{"compound": "S₃SeSn₂", "space_group": "P3m1", "system": "Br_S defect (site 2 of 3), +1% biaxial strain in the (0001) plane, 1/12 doping", "method": "PBE+D3(BJ)", "cell parameter a [Å]": 3.746, "c-axis lattice parameter [Å]": 11.80, "doped-site bond distance d_avg, averaged over the 3 nearest neighbours [Å]": 2.880, "volume change per atom [%]": 1.295}
{"compound": "GeNi₆Si", "space_group": "P4/mmm", "method": "GGA-PBE", "cell parameter a [Å]": 3.543, "c-axis lattice parameter [Å]": 7.085, "crystal density [g/cm3]": 8.454, "mean nearest-neighbour distance [Å]": 2.479, "average distance from Si to its 12 nearest neighbors [Å]": 2.482}
{"compound": "GeMoSi", "space_group": "Pmn2₁", "method": "GGA-PBE", "cell parameter a [Å]": 3.410, "lattice parameter b [Å]": 6.248, "c-axis lattice parameter [Å]": 8.523, "crystal density [g/cm3]": 7.192, "mean nearest-neighbour distance [Å]": 2.557, "shortest interatomic distance [Å]": 2.493}
{"compound": "Al₂InSb₃", "space_group": "P3m1", "method": "GGA-PBE", "cell parameter a [Å]": 4.500, "c-axis lattice parameter [Å]": 11.02, "crystal density [g/cm3]": 4.591, "mean nearest-neighbour distance [Å]": 2.720, "shortest interatomic distance [Å]": 2.686}
{"compound": "SSeTeZn₃", "space_group": "P3m1", "system": "Br_Se defect (site 1 of 2), site fraction 1/6", "method": "r2SCAN meta-GGA", "cell parameter a [Å]": 4.082, "c-axis lattice parameter [Å]": 19.93, "doped-site bond distance d_avg, averaged over the 4 nearest neighbours [Å]": 2.696, "volume change per atom [%]": 1.903}
{"compound": "Ge₂SiSn", "space_group": "R3m", "method": "GGA-PBE", "cell parameter a [Å]": 4.173, "c-axis lattice parameter [Å]": 20.53}
{"compound": "Cu2O", "space_group": "Pn-3m", "system": "F substituting for O, 1 in 8", "method": "GGA-PBEsol", "cell parameter a [Å]": 4.266, "doped-site bond distance d_avg, averaged over the 4 nearest neighbours [Å]": 1.989, "volume change per atom [%]": 3.044}
{"compound": "Ni₂O₄Si", "space_group": "Fd3̄m", "system": "Al_Si defect, site fraction 1/4", "method": "GGA-PBEsol", "cell parameter a [Å]": 8.035, "doped-site bond distance d_avg, averaged over the 4 nearest neighbours [Å]": 1.800, "volume change per atom [%]": 0.523}
{"compound": "N₅Nb₂Ti₃", "space_group": "I4/mmm", "system": "P_N defect (next to 6 Ti), doped with 20% phosphorus", "method": "GGA-PBEsol", "cell parameter a [Å]": 3.074, "c-axis lattice parameter [Å]": 23.90, "doped-site bond distance d_avg, averaged over the 6 nearest neighbours [Å]": 2.498, "volume change per atom [%]": 15.00}
{"compound": "STeTi", "system": "As_Te defect in a sheet, site fraction 1/12", "method": "GGA-PBEsol", "cell parameter a [Å]": 3.514, "distance between the outermost atomic planes [Å]": 3.192, "doped-site bond distance d_avg, averaged over the 3 nearest neighbours [Å]": 2.575, "change in the in-plane area per atom [%]": -0.987}
{"compound": "Laves phase CsBi2", "space_group": "Fd-3m", "method": "GGA-PBE", "cell parameter a [Å]": 9.822, "observed": "a = 9.76 Å (C15 Cu2Mg type)"}
{"compound": "MgO₂Zn", "space_group": "Cm", "system": "Al_Zn defect (site 2 of 3), site fraction 1/9", "method": "GGA-PBEsol", "cell parameter a [Å]": 11.73, "lattice parameter b [Å]": 3.266, "c-axis lattice parameter [Å]": 7.665, "doped-site bond distance d_avg, averaged over the 4 nearest neighbours [Å]": 1.807, "volume change per atom [%]": 0.116}
{"compound": "Si2CGe", "space_group": "R3m", "method": "r2SCAN meta-GGA", "cell parameter a [Å]": 3.460, "c-axis lattice parameter [Å]": 35.15}
{"compound": "galena (PbS)", "space_group": "Fm3̄m", "method": "GGA-PBE", "cell parameter a [Å]": 6.013, "observed": "a = 5.91 Å (cubic)"}
{"compound": "zinc-blende GeSn", "method": "GGA-PBEsol", "cell parameter a [Å]": 6.109}
{"compound": "TiSi2O6", "space_group": "C222", "system": "N substituting for O (next to 2 Si), 16.7% N", "method": "GGA-PBEsol", "cell parameter a [Å]": 5.213, "lattice parameter b [Å]": 9.390, "c-axis lattice parameter [Å]": 5.906, "doped-site bond distance d_avg, averaged over the 2 nearest neighbours [Å]": 1.683, "volume change per atom [%]": 2.361}
{"compound": "Co₄NbTa", "space_group": "F4̄3m", "system": "Fe_Co defect, site fraction 1/16", "method": "GGA-PBEsol", "cell parameter a [Å]": 6.642, "doped-site bond distance d_avg, averaged over the 6 nearest neighbours [Å]": 2.335, "volume change per atom [%]": 0.232}
{"compound": "O₇Sc₂Ti₂", "space_group": "C2/m", "method": "GGA-PBEsol", "cell parameter a [Å]": 6.336, "lattice parameter b [Å]": 8.862, "c-axis lattice parameter [Å]": 5.161, "conventional unit-cell parameter β [deg]": 100.2}
{"compound": "GePdPtSi", "space_group": "Pmn2₁", "method": "GGA-PBEsol", "cell parameter a [Å]": 3.568, "lattice parameter b [Å]": 5.698, "c-axis lattice parameter [Å]": 6.054, "crystal density [g/cm3]": 10.86, "mean nearest-neighbour distance [Å]": 2.450, "shortest interatomic distance [Å]": 2.418}
{"compound": "Ba₂O₆SnTi", "space_group": "Amm2", "method": "GGA-PBEsol", "cell parameter a [Å]": 8.036, "lattice parameter b [Å]": 5.768, "c-axis lattice parameter [Å]": 5.792}
{"compound": "In₄Ni", "space_group": "Ccce", "method": "GGA-PBEsol", "cell parameter a [Å]": 6.102, "lattice parameter b [Å]": 11.85, "c-axis lattice parameter [Å]": 6.068, "crystal density [g/cm3]": 7.845, "mean nearest-neighbour distance [Å]": 2.650, "shortest interatomic distance [Å]": 2.650}
{"compound": "S₃Sb₂", "space_group": "C2/m", "system": "Br_S defect (3-fold site), site fraction 1/18", "method": "PBE+D3(BJ)", "cell parameter a [Å]": 14.41, "lattice parameter b [Å]": 3.802, "c-axis lattice parameter [Å]": 8.780, "doped-site bond distance d_avg, averaged over the 3 nearest neighbours [Å]": 2.996, "volume change per atom [%]": 0.492}
{"compound": "Fe7Co", "space_group": "Im-3m", "method": "GGA-PBE", "cell parameter a [Å]": 5.691}
{"compound": "GaSb", "space_group": "I4̄m2", "system": "Sn_Ga defect, doped with 6.25% tin", "method": "GGA-PBE", "cell parameter a [Å]": 5.522, "c-axis lattice parameter [Å]": 3.210, "doped-site bond distance d_avg, averaged over the 6 nearest neighbours [Å]": 3.122, "volume change per atom [%]": 1.392}
{"compound": "InMg", "space_group": "Cmmm", "system": "Cd_Mg defect, -2% (110) biaxial strain ({100} of the parent cubic lattice), 1 out of 16 replaced", "method": "GGA-PBE", "cell parameter a [Å]": 4.516, "lattice parameter b [Å]": 4.734, "c-axis lattice parameter [Å]": 4.343, "doped-site bond distance d_avg, averaged over the 12 nearest neighbours [Å]": 3.214, "volume change per atom [%]": 0.205}
{"compound": "As₂BiO₁₀Sb", "space_group": "P1̄", "method": "GGA-PBE", "cell parameter a [Å]": 5.534, "lattice parameter b [Å]": 5.751, "c-axis lattice parameter [Å]": 7.379, "crystal density [g/cm3]": 5.147, "mean nearest-neighbour distance [Å]": 1.800, "average distance from As to its 4 nearest neighbors [Å]": 1.727}
{"compound": "PtSe₂Te₂Ti", "space_group": "P3̄m1", "method": "r2SCAN+D3(BJ)", "cell parameter a [Å]": 3.811, "c-axis lattice parameter [Å]": 11.52}
{"compound": "HfSe₂SnTe₂", "space_group": "C2", "method": "r2SCAN meta-GGA", "cell parameter a [Å]": 8.939, "lattice parameter b [Å]": 11.14, "c-axis lattice parameter [Å]": 6.369, "crystal density [g/cm3]": 5.341, "mean nearest-neighbour distance [Å]": 2.600, "average distance from Te to its 2 nearest neighbors [Å]": 2.750}
{"compound": "AlGa₂In₅Sb₈", "space_group": "Amm2", "system": "Si_Ga defect, site fraction 1/4", "method": "r2SCAN meta-GGA", "cell parameter a [Å]": 4.554, "lattice parameter b [Å]": 18.10, "c-axis lattice parameter [Å]": 12.78, "doped-site bond distance d_avg, averaged over the 4 nearest neighbours [Å]": 2.661, "volume change per atom [%]": 0.375}
{"compound": "Ge₃N₈Sn₃", "space_group": "C2", "method": "GGA-PBEsol", "cell parameter a [Å]": 9.973, "lattice parameter b [Å]": 7.183, "c-axis lattice parameter [Å]": 6.971}
{"compound": "Cd₂MnS₃", "space_group": "P3m1", "system": "In_Cd defect (site 2 of 2), doped with 25% indium", "method": "GGA-PBE", "remark": "not the ground state", "cell parameter a [Å]": 4.126, "c-axis lattice parameter [Å]": 10.27, "doped-site bond distance d_avg, averaged over the 4 nearest neighbours [Å]": 2.674, "volume change per atom [%]": 2.341}
{"compound": "Al₃GaN₄", "space_group": "P3m1", "system": "Si_Ga defect (site 1 of 2), doped with 16.7% silicon", "method": "GGA-PBE", "cell parameter a [Å]": 3.151, "c-axis lattice parameter [Å]": 20.32, "doped-site bond distance d_avg, averaged over the 4 nearest neighbours [Å]": 1.781, "volume change per atom [%]": 0.058}